Calculated properties

[r2SCAN+rVV10//rev-vdW-DF2] the reaction Ti(CH3)Cl3* → Ti(CH3)Cl2* + Cl* on Al-terminated γ-TiAl(110) precovered with 17.5 Al per nm², 1.37 nm² cell (remark: the same calculation in rev-vdW-DF2 missed its lab check on clean surfaces' barriers; the energy of spin polarization is rev-vdW-DF2's; DFT didn't follow the whole path; the slab's lower magnetic state isn't used; it binds differently on the clean surface): coverage-induced shift of the transition-state energy from its clean-surface value, both relative to the gas phase = 1.60 eV
[DFT (r2SCAN)] H_i defect in amorphous In-Mg-Zn oxide, cation ratio In:Mg:Zn = 3:1:2, mean over sites (remark: a learned potential made the glass; not checked against measurements; leaves out levels buried in the valence band, so may be too shallow; some of its traps are shallow in r2SCAN, and may ionise in a larger cell): filled defect level Ed − E_CBM (Kohn-Sham), charge -1, as a hydroxyl beside two trapped electrons = -0.25 eV
[harmonic transition-state theory on RPBE//rev-vdW-DF2] dissociation of adsorbed Al(CH3)3 into adsorbed Al(CH3)2 and CH3 on the Al/Co-terminated CoAl(110) surface bearing 3.3 CH2CHCH2 per nm², 0.91 nm² cell (remark: only an estimate, as no saddle converged; DFT didn't follow the whole path): log10(k_rev/s⁻¹) at 300 °C, per site at unit coverages = -4.2, log10 of the reactive uptake coefficient at 300 °C, excluding site blocking by the layer = -20.0
[RPBE on rescaled r2SCAN geometries] cubic AlOs [#221], Ar at a vacancy trap on the Al sublattice, Ar next to 7 Al and 4 Os, one Os atom moved from its own site to a site of Al, including the vacancy's formation, Ar taken from Ar gas, removed Al referred to the pure element (remark: not checked against measurements): solution energy E_sol excluding zero-point energy = 9.28 eV, ΔE_sol (with r2SCAN ZPE correction) = 9.32 eV
[DFT (r2SCAN)] an Al vacancy near the interface of Al2O3 on Al0.25Ga0.75N(0001), 3.4 Å into the Al0.25Ga0.75N from interface 1, the Ga face, (0001), of Al0.25Ga0.75N against Al2O3, at a site bonded to 4 N (remark: one site in one model; the same calculation in HSE06 missed its lab check): thermodynamic charge transition level ε(0/-1) referenced to the Al0.25Ga0.75N valence band maximum = 0.91 eV, thermodynamic charge transition level ε(-1/-2) referenced to the Al0.25Ga0.75N valence band maximum = 1.39 eV, thermodynamic charge transition level ε(-2/-3) referenced to the Al0.25Ga0.75N valence band maximum = 1.99 eV
[DFT (r2SCAN)] In-Ga-Zn oxide (amorphous, 3:2:1 metal atomic ratio), O atom (bonded to 1 In and 2 Ga; to 2 In and 2 Ga without the defect; 2.50 Å from the defect) at interstitial H (charge -1; as a hydroxyl; nearest metals In at 2.6 Å, Ga at 2.6 Å, In at 2.6 Å, In at 2.6 Å and Ga at 2.9 Å) (remark: not checked against measurements; a learned potential made the glass; it may ionize in a larger cell; metals trap two of the electrons, and in HSE06 such forms are almost never as stable as charge +1; without the cell's charged background, about 0.2 eV higher per unit of positive charge; with the core hole its sign may differ): O 1s binding energy shift in the initial-state approximation, relative to the O mean in the pristine film = 0.69 eV, initial-state chemical shift of the O 1s XPS binding energy from the same atom's defect-free value = -0.67 eV
[RPBE on r2SCAN geometries] tetragonal AlTiN2 [#141], N-vacancy-assisted migration of N-site Pd, an ordered alloy (remark: not checked against measurements): solute–vacancy binding energy (positive = attractive) = 0.95 eV
[hybrid DFT (HSE06)] GaP, Pd incorporated on the Ga sublattice, net spin 2 μB at charge -1 and 1 μB at charge -2 (remark: the spin is unsure; such energies were too low in their lab check): photon energy of vertical emission on electron capture at charge -1, if radiative = 0.67 eV, vertical photoionization energy for electron emission from charge state -2 = 1.02 eV, vertical emission energy for recombination of a valence band hole with the defect in charge state -2 = 1.23 eV, Franck-Condon photoionization energy for hole release from charge -1 = 1.59 eV
[optB88-vdW//rev-vdW-DF2] MoO2Br2(ads) on Si-terminated t-MoSi2(112) (H precoverage = 7.3 nm⁻²), 1.24 nm² cell (remark: the same calculation in rev-vdW-DF2 missed its lab check on clean surfaces; the surface itself rearranges; the layer rearranges into a higher form than its reference, and a lower one may exist; an adsorbed state may be short-lived): E_ads − E_ads(clean surface), positive if weaker = 0.18 eV
[r2SCAN+rVV10//rev-vdW-DF2] SiH2Cl2 adsorbed on Si-terminated MnP-type RhSi(011) (axes b < a < c) precovered with 10.1 F per nm², 1.58 nm² cell (remark: the same calculation in rev-vdW-DF2 missed its lab check on clean surfaces; the surface itself rearranges; the layer rearranges into a lower form than its reference; an adsorbed state may be short-lived; the layer has a lower arrangement that the search missed; may include a further rebuilding of the surface): E_ads − E_ads(clean surface), positive if weaker = 0.02 eV
[HSE06 on r2SCAN geometries] amorphous Ga2O3, O atom (bonded to 3 Ga; 3.10 Å from the defect) at interstitial H (charge +1; as a hydroxyl; nearest metals Ga at 2.4 Å, Ga at 2.5 Å, Ga at 3.0 Å, Ga at 3.1 Å and Ga at 3.2 Å) (remark: such values missed their lab check; a learned potential made the glass): ¹⁷O quadrupolar coupling constant C_Q = 4.51 MHz
[r2SCAN+rVV10 + spin-orbit coupling] an adatom of Fe on free-standing monolayer 2H-MoSe2 (remark: such values missed their lab check): (+1/0) defect level above the top of the valence band = 0.64 eV, (+1/0) defect level below the bottom of the conduction band = 0.82 eV, Fermi-level position of the +1/0 charge-state transition, with the vacuum level as zero = -4.84 eV
[DD-r2SCAN] fluorite CaF2, Na–Y defect pair (Na_Ca–Y_Ca), in its lowest form at each charge (remark: not checked against measurements): relaxation volume in charge state +1 with the Fermi level at the valence band maximum = 1.5 Å3, charge-state +1 relaxation volume, Fermi level pinned to the conduction band edge = 12.8 Å3
[r2SCAN ΔSCF on r2SCAN+rVV10 geometries] bare Rh(111), C atom (bonded to H, 2 C and Co; one of 3 alike) of intact adsorbed CoCp2, coverage 1.01 per nm² (remark: its lab check passed, but had no case like this; partly dissociated, with a bond stretched by over 18%; includes a rearrangement of the slab): EB(C 1s) (EF = 0, calibrated to one experimental line) = 284.40 eV
[LAK on r2SCAN geometries] amorphous In-Ga oxide (In:Ga = 1:5), H atom (of a hydroxyl; nearest O at 1.005 and 1.54 Å; its O has Ga at 1.91 Å (which has 4 O), Ga at 2.03 Å (5 O)) at interstitial H (charge -1; as a hydroxyl; nearest metals Ga at 2.5 Å, Ga at 2.5 Å, Ga at 2.6 Å, Ga at 2.6 Å and Ga at 2.9 Å) (remark: such values missed their lab check, which had only other elements; a learned potential made the glass; metals trap two of the electrons, and in HSE06 such forms are almost never as stable as charge +1; includes a lasting rearrangement of the glass): C_Q(²H) = 0.173 MHz, asymmetry parameter of the nuclear quadrupole interaction = 0.13
[PBEsol on r2SCAN geometries] an extra In atom in amorphous La2Si2O7, charge +1, mean over cells (remark: not checked against measurements; a learned potential made the glass; a lower path may be missing): overall barrier to travel 10 Å from the most stable position = 2.24 eV
[optB88-vdW//rev-vdW-DF2] the reaction 3 Ni(s) + Al(CH3)3(g) → Ni3Al(s) + 3/4 C(s) + 9/4 CH4(g) (remark: this method missed its lab check, putting depositions too far uphill): ΔEel for the reaction = -2.85 eV, ΔG_rxn (200 °C, each gas at 1 bar) = -3.18 eV, ΔG_rxn (300 °C, each gas at 1 bar) = -3.26 eV, ΔG_rxn (400 °C, each gas at 1 bar) = -3.32 eV
[DD-r2SCAN] GaN, Fe–vacancy defect pair (Fe_Ga–V_N), in its lowest form at each charge (remark: not checked against measurements): relaxation volume in charge state 0 = -2.0 Å3, slope of the defect formation energy versus biaxial strain in the (001) plane (tensile positive) for charge state 0 = 12 meV/%, ∂E_form/∂ε for [100] uniaxial loading with free lateral relaxation, tensile strain positive, charge 0 = 4 meV/%
[hybrid DFT (HSE06)] alpha-Al2O3 [#167], Hf–H defect pair (Hf_Al–H_i), net spin 1 μB at charge +1 and 0 μB at charge 0 (remark: one charge is never the lowest (negative U); such values missed their lab check): spectral width of the emission at T = 0 K (e⁻ capture, initial q = +1) = 0.77 eV, 0 K emission peak width (FWHM) for capture of a VBM hole by the 0 charge state = 0.74 eV
[r2SCAN+rVV10] isolated Cr adatom at the B-type step (triangular microfacet) on Ir(111) (remark: this method missed its lab check on metal adatoms; the program warned about an electronic state): adsorption energy at the step foot, relative to the free atom (negative = bound) = -4.274 eV
[binary-encounter-Bethe (BEB) theory on G0W0 levels//ωB97X-D3(BJ)] gaseous MgF(NH2), name: amidofluoromagnesium (remark: not checked against measurements): total electron-impact ionization cross section Q_ion(70 eV) = 6.61 Å², total electron-impact ionization cross section Q_ion(100 eV) = 6.54 Å², total electron-impact ionization cross section Q_ion(200 eV) = 5.37 Å², total electron-impact ionization cross section Q_ion(500 eV) = 3.26 Å², total electron-impact ionization cross section Q_ion(1000 eV) = 2.00 Å²
[DFT (r2SCAN)] tetragonal Al3Ru2 [#139], vacancy-mediated Ti diffusion, on Al's site, paired with a vacancy of Al, rich limits set by the pure elements or spontaneous vacancies, ignoring other compounds (remark: this method missed its lab check; a lower, disordered structure isn't counted; an upper bound; diffusion in real samples may be far faster): diffusion activation energy at the equilibrium vacancy concentration under Ru-rich conditions = 3.06 eV, diffusion activation energy at the equilibrium vacancy concentration under Al-rich conditions = 4.34 eV
[hybrid DFT (HSE06)] monoclinic HfO2, Os incorporated on the Hf sublattice, charge +2, spin 1, about C1 symmetry, nucleus: O with 1 Os at 1.97 Å and 2 Hf at 2.12 Å, 1.97 Å from the atom with the most spin: isotropic part of the ¹⁷O hyperfine tensor = -4.48 MHz, anisotropic ¹⁷O hyperfine coupling constant b (A∥ = a + 2b) = -4.12 MHz, CQ(¹⁷O) = -5.82 MHz, nuclear quadrupole coupling asymmetry η = 0.34, Voronoi spin population of the atom = 0.054 electrons, Ns↑ − Ns↓ in the atom's PAW sphere = 0.001 electrons
[r2SCAN+rVV10] Li and Si co-doped wurtzite AlN (12.5% and 25% of cation sites, respectively), stress-free, one quasi-random Al30Si12Li6N48 cell, uniform polarization reversal through the layered hexagonal structure (remark: this method missed its lab check; real films switch at far lower fields): theoretical intrinsic coercivity from the steepest slope of the polarization-reversal path, forward = 30.7 MV/cm, intrinsic Ec from the steepest slope of the path (backward) = 30.6 MV/cm
[HSE06 on r2SCAN+rVV10 geometries] HfO2:Mg,Mo (6.25 and 6.25 cat%, respectively) in the monoclinic P21/c phase, stress-free, one quasi-random Hf28Mg2Mo2O64 cell (remark: not checked against measurements): energy relative to the polar o-phase (Pca2_1) = -59.3 meV per formula unit
[DFT-PBEsol] monoclinic ZrO2, Fe diffusing interstitially, path: the lowest for long-range travel along one line, charge +3 (remark: a change of spin could lower the barrier; a rival form or path lies close; the supercell may bias an open shell's anisotropy; not checked against measurements): slope of migration energy vs. tensile biaxial strain in the (001) plane = 37 meV/%, dE_m/dε (uniaxial stress ∥ [100], tensile ε > 0) = 35 meV/%
[r2SCAN+rVV10] hydroxylated α-cristobalite SiO2(101) (single silanols, 4.9 OH/nm²), gain peak (mostly the symmetric C-H stretch of CH3 bonded to C) in the infrared difference spectrum (after less before, reacting groups only, field normal to the surface, 20 cm-1 line width) of the step O-HfCl3* + tBuOH → O-HfCl2(OtBu)* + HCl (earlier: HfCl4 binds at O-H and loses Cl as HCl), 1.6 nm² cell (remark: such values missed their lab check in r2SCAN+rVV10; the product may have lower forms): ω_harm = 3018 1/cm
[HSE06 on r2SCAN+rVV10 geometries] polar orthorhombic Hf0.5Zr0.5O2 with Ti substituting for 12.5% of the cations, (001) film at -2% biaxial strain, one quasi-random Hf14Zr14Ti4O64 cell, uniform polarization reversal with the polar and spacer layers swapping roles (remark: not checked against measurements): barrier height for polarization switching = 64.3 meV per formula unit
[ωB97M-V/C-PCM//B3LYP-D4] Si-H bond cleavage in Si(CH3)3-H, a cluster model of H-rich SiC or SiCO, by aqueous OH⁻, 3 further explicit waters, etchant at 1 mol/L, associative path (remark: this method missed its lab check; in ωB97M-V/SMD it lies below a neighboring minimum, so is no barrier from that side): free energy of the third activated complex (H transfer) relative to the sum of the individual reactant free energies at 25 °C = 23.3 kJ mol⁻¹
[r2SCAN+rVV10] InAs(110) clean surface, reaction Si2Cl6 → SiCl3* + SiCl3* (dissociative adsorption; SiCl3 = trichlorosilyl), 1.57 nm² cell: ΔZPE_ads before reaction = 0.00 eV, ZPE(product) − ZPE(separated reactants) = 0.00 eV
[DFT (r2SCAN)] tetragonal W5Si3 [#140], tungsten antisite on the silicon site paired with silicon interstitial, lowest such form found: Bader charge on the W antisite = 0.11 e, Bader net charge of the silicon interstitial = -0.22 e
[LAK on r2SCAN geometries] In-Ga-Zn oxide (amorphous, 4:2:3 metal atomic ratio), Ga atom (bonded to 4 O; 3.05 Å from the defect) at interstitial H (charge +1; as a hydroxyl; nearest metals In at 2.6 Å, In at 2.7 Å, In at 2.8 Å, In at 2.9 Å and Ga at 3.1 Å) (remark: such values missed their lab check; a learned potential made the glass): ⁷¹Ga quadrupolar coupling constant C_Q = 14.0 MHz